Computed values

Compound & Space group & Theory & Thermal pressure coefficient along the a axis at room temperature [MPa/K] & Thermal pressure coefficient along the b axis at room temperature [MPa/K] & Thermal pressure coefficient along the c axis at room temperature [MPa/K] \\
\hline
γ-TeO2 & P212121 & DFT-r2SCAN & 1.0 & 1.9 & 1.2 \\
AgCuCdSiS4 & I-4 & DFT-r2SCAN & 1.7 & 1.7 & 1.7 \\
rhombohedral barium titanium oxide & - & DFT-r2SCAN & 3.6 & 3.6 & 2.9 \\
Sc2Al & P63/mmc & DFT-r2SCAN & 2.2 & 2.2 & 2.5 \\
Al4SiC4 & P63mc & DFT-r2SCAN & 2.2 & 2.2 & 3.0 \\
BaAl2O(BO3)2 & R32 & DFT-r2SCAN & -0.45 & -0.45 & -0.74 \\
1T-zirconium(IV) selenide & - & r2SCAN+rVV10 & 1.8 & 1.8 & 0.93 \\
nickel tantalate & P42/mnm & r2SCAN+U & 3.6 & 3.6 & 5.1 \\